Ca2Cu2AsSb (P-6m2), +1.2% biaxial strain in the (10-10) plane by r²SCAN (remark: without LO-TO splitting) -> top optical phonon 234 cm⁻¹
orthorhombic WPt2 (Immm), -1.5% uniaxial strain along [100] by HSE -> volume 14.9 Å³ per atom